{"compound": "Pd2NiTe2", "space_group": "Ibam", "system": "(010) surface, 22.5 Å film", "method": "HISS", "theoretical energy band gap [eV]": 0.00}
{"compound": "orthorhombic GeMnNi", "system": "(010) face, 5.4 Å slab", "method": "HSE06", "N(E) within ~0.2 eV of EF [states/eV per atom]": 0.299, "spin polarisation in the vicinity of the Fermi level [%]": 18.63, "largest local spin magnetic moment μ_spin [μB]": 4.314}
{"compound": "CuNi2Zr", "space_group": "I4/mmm", "method": "r2SCAN", "N(E) within ~0.2 eV of EF [states/eV per atom]": 0.403, "⟨vF⟩ [10⁵ m/s]": 4.590}
{"compound": "SSeW", "space_group": "P-6m2", "system": "neutral W-site vacancy (next to 6 Se), pure-element reservoirs, 24-atom supercell", "method": "PET-OMat-S (machine-learned potential)", "remark": "doubtful: it includes the strain energy of another functional's geometry", "E_f [eV]": 4.24}
{"compound": "Ga5IrSc3", "space_group": "P31m", "system": "neutral Ga-site vacancy (9-fold site), pure-element reservoirs, 27-atom supercell", "method": "r2SCAN", "E_f [eV]": 2.10}
{"compound": "R-Nb2O5", "space_group": "C2/m", "system": "As dopant on an O site (next to 2 Nb), 1/30 substitution", "method": "r2SCAN", "length of lattice vector a [angstrom]": 13.01, "b-axis lattice constant [angstrom]": 3.780, "lattice parameter c [angstrom]": 4.014, "average nearest-neighbor distance at the 2-coordinate dopant site [angstrom]": 2.135, "relative change in volume per atom [%]": 0.497}
{"compound": "LaScZn2", "space_group": "P4/mmm", "system": "neutral Sc-site vacancy, pure-element reservoirs, 32-atom supercell", "method": "r2SCAN", "E_f [eV]": 2.16}
{"compound": "CdCl2OPb", "space_group": "P2_1/c", "system": "(010) face, 6.0 Å slab", "method": "HSEsol", "theoretical smallest direct gap [eV]": 4.665}